Computed values

an isolated pair of neutral Cu and Tc atoms, lowest electronic state found, positive if the Tc end is positive / scalar-relativistic r2SCAN / dipole at 0.3 Å internuclear separation: -0.35 D / dipole at 0.35 Å internuclear separation: 0.61 D / dipole at 0.4 Å internuclear separation: 5.09 D / dipole at 0.45 Å internuclear separation: 4.54 D / dipole at 0.5 Å internuclear separation: 2.89 D / dipole at 0.6 Å internuclear separation: 3.28 D
cation-codoped polar orthorhombic HfO2 containing Lu (12.5% of cation sites) and Nb (12.5% of cation sites), 0 GPa, one Hf24Lu4Nb4O64 quasirandom supercell, spatially uniform +P to −P switching, cross-plane oxygen motion through Pbcm / DFT-LDA (remark: the same calculation in r2SCAN+rVV10 missed its lab check; real films switch at far lower fields) / intrinsic coercive field for forward switching, from the steepest slope of the energy path: 17.9 MV/cm / E_c,int from the path's maximum slope, backward direction: 18.6 MV/cm
Mn at the symmetric Σ9 (114)[1-10] tilt GB in Cu (fcc), substitutional solute on the Cu site, 3.69 atoms nm⁻² / PBEsol + Landauer transport (remark: the same calculation in r2SCAN missed its lab check on pure metals' clean boundaries; a lower structure may exist; what a magnetic solute adds depends strongly on the functional; may not be converged) / ΔRA relative to the clean boundary: 0.119 fΩ m² / areal resistance: 0.237 fΩ m² / electron reflection coefficient R (mean): 21.2 % / Landauer conductance divided by cross-sectional area: 0.8948 ×10¹⁵ S/m²
ZnInGaO4 (indium gallium zinc oxide) (space group #160), gold-on-indium substitution, ordered cell, q = +2, no phonon-electron scattering, n_def = 1e20 cm⁻³, isotropic average / r2SCAN + T-matrix and Boltzmann transport (remark: this method missed its lab check on dopants that give free carriers; the defect's scattering is probably a little low; the change in the bonds probably reaches beyond the atoms calculated; the real, disordered material conducts heat much less well; probably a little high, from the phonon mesh) / loss of lattice thermal conductivity (LTC) at 300 K: 15 % / defect-induced thermal resistivity at 300 K: 7.3 m K/kW
non-crystalline In-Zn oxide of metal composition In:Zn = 1:1, In atom (bonded to 5 O; 3.42 Å from the defect) at interstitial H (charge +1; as a hydroxyl; nearest metals In at 2.6 Å, In at 2.6 Å, In at 2.7 Å, In at 2.8 Å and In at 2.8 Å) / DFT (r2SCAN) (remark: not checked against measurements; a learned potential made the glass; includes a lasting rearrangement of the glass; without the cell's charged background, about 0.2 eV higher per unit of positive charge; with the core hole its sign may differ) / In 1s BE shift (initial state only) vs. mean In BE of the defect-free film: -0.06 eV / In 1s binding energy shift in the initial-state approximation, relative to the same atom without the defect: 0.14 eV
β-Si3N4(0001) surface with 6.0 NH2/nm² and 6.0 NH/nm², reaction N-H* + HfI4 → N-HfI3* + HI (first ligand exchange), surface cell area 1.50 nm² / rev-vdW-DF2//r2SCAN+rVV10 (remark: r2SCAN+rVV10 missed its lab check on barriers; a lower path may exist) / transition-state energy relative to the separated reactants: -0.50 eV / reverse activation barrier with an intermediate as starting state: 0.60 eV
gaseous CBrI, name: bromoiodomethylene / ωB97M-V without VV10//ωB97X-D3(BJ) (remark: not checked against measurements) / orientationally averaged static electronic polarizability: 10.9 Å^3
c-silicon, complex formed by a substitutional tin atom and a substitutional aluminum atom, ground-state structure at each charge state q / hybrid DFT (HSE06) / formation energy relative to the unstrained crystal at -1.5% hydrostatic volume strain, defect charge 0: 155 meV / formation energy relative to the unstrained crystal at +1.5% hydrostatic volume strain, defect charge 0: -152 meV / strain-induced change in formation energy of the defect in charge state 0, most favourable orientation, (001) biaxial strain of -2%: 203 meV / strain-induced change in formation energy of the defect in charge state 0, most favourable orientation, (001) biaxial strain of +2%: -297 meV / formation energy at -1% strain under [110] uniaxial stress relative to the unstrained crystal, charge state 0, energetically most favourable orientation: 19 meV / formation energy at +1% strain under [110] uniaxial stress relative to the unstrained crystal, charge state 0, energetically most favourable orientation: -89 meV